Computed values

With PBEsol on HSE06 geometries, we obtain for the Ca_Hf-V_O associate in monoclinic hafnium oxide (charge +1, spin 1/2, on the O site with 3 Hf at a mean 2.08 Å, about C1 symmetry, nucleus: O with 3 Hf at 2.02 to 2.15 Å, 2.93 Å from the atom with the most spin) (remark: this charge is never the stable one) a ¹⁷O hyperfine coupling (A_xx + A_yy + A_zz)/3 of -2.15 MHz, an axial component of the ¹⁷O hyperfine tensor, (A∥ − A_iso)/2 of -6.63 MHz, a quadrupolar coupling constant χ of oxygen-17 of -0.89 MHz and a ∫(ρ↑ − ρ↓) dV over the atom's Voronoi cell of 0.041 electrons.
With PBEsol on HSE06 geometries, we obtain for the point defect Ni_i in α-alumina (charge -1, spin 1/2, about C1 symmetry, nucleus: O with 3 Al at 1.81 to 1.94 Å and 1 Ni at 1.98 Å, 1.98 Å from the atom with the most spin) (remark: this charge is never the stable one) a ¹⁷O hyperfine coupling (A_xx + A_yy + A_zz)/3 of -105 MHz, an axial component of the ¹⁷O hyperfine tensor, (A∥ − A_iso)/2 of -9.20 MHz, a quadrupolar coupling constant χ of oxygen-17 of 2.12 MHz and a ∫(ρ↑ − ρ↓) dV over the atom's Voronoi cell of 0.063 electrons.
With r²SCAN on HSE06 geometries, we obtain for the point defect Cr_Zr in monoclinic zirconia (space group P2_1/c, #14) (charge -1, spin 3/2, about C1 symmetry, nucleus: O with 1 Cr at 1.94 Å and 2 Zr at 2.05 to 2.07 Å, 1.94 Å from the atom with the most spin) (remark: in a test radical the isotropic part was over 25% off the all-electron value) a ¹⁷O hyperfine coupling (A_xx + A_yy + A_zz)/3 of 0.87 MHz and an axial component of the ¹⁷O hyperfine tensor, (A∥ − A_iso)/2 of 1.79 MHz.
With hybrid DFT (HSE06), we obtain for La on Zr's site next to Si on Hf's site in HfZrO4 (space group Pc) (polar orthorhombic phase, Hf and Zr in alternate (001) planes, charge 0, spin 1/2, about C1 symmetry, nucleus: O with 2 Hf at 2.09 to 2.22 Å, 1 O at 2.19 Å and 1 Zr at 2.20 Å, 2.19 Å from the atom with the most spin) (remark: a lower, rearranged state exists) a ¹⁷O hyperfine coupling (A_xx + A_yy + A_zz)/3 of -66.9 MHz, an axial component of the ¹⁷O hyperfine tensor, (A∥ − A_iso)/2 of -59.0 MHz, a quadrupolar coupling constant χ of oxygen-17 of -4.41 MHz, an electric field gradient asymmetry parameter of 0.11, a ∫(ρ↑ − ρ↓) dV over the atom's Voronoi cell of 0.357 electrons and a site-projected net spin of s character (PAW sphere) of 0.011 electrons.